| Compound | Symmetry | System | Theory | Compression modulus [GPa] |
|---|---|---|---|---|
| AsCuZr₄ | P4/mcc, tetragonal | - | PET-OMat-S (machine-learned potential) | 111 |
| ScTiAu2 | P2/m | 2 + 2 superlattice | DFT (PBEsol) | 129 |
| Si₄TaV | P4/mmm, tetragonal | superlattice, 1/1 stacking | MACE-MPA-0 (machine-learned potential) | 203 |
| SrCaO2 | R-3m | 1 + 1 superlattice | MACE-MPA-0+D3(BJ) (machine-learned potential) | 102 |
| Co₄GeMn₂Si | P4/nmm, tetragonal | superlattice, 2/2 stacking | DFT-LDA | 255 |
| AlCdGaTi | Pmmm, orthorhombic | superlattice, 1/1 stacking | DFT (PBEsol) | 106 |
| CoNiPt | P-6m2, hexagonal | - | MACE-MPA-0 (machine-learned potential) | 215 |
| AsCdFr | P-6m2, hexagonal | - | DFT (PBEsol) | 28 |
| Al₃Nb₂Pt₃ | Pmmm, orthorhombic | superlattice, 1/1 stacking | PET-MAD-S 1.6 (machine-learned potential) | 188 |
| K2ScInO4 | P-3m1 | 1 + 1 superlattice | SevenNet-0 (machine-learned potential) | 91 |
| C₂HfN₂TaTi₂ | C2/m, monoclinic | superlattice, 2/2 stacking | PET-OMAD-S (machine-learned potential) | 263 |
| CoIrMo₂Rh₂Ta₂ | Pmmm, orthorhombic | superlattice, 1/1 stacking | DFT (PBEsol) | 282 |